{"compound": "Mo3Si", "space_group": "Pm-3n", "system": "osmium atom occupying a molybdenum lattice site (OsMo)", "method": "r²SCAN", "Bader charge on Os [e]": -0.96, "μ(Os) [μ_B]": 0, "relaxation volume [Å^3]": -1.2, "nearest Os–Mo separation [Å]": 2.47, "nearest Os–Si separation [Å]": 2.72}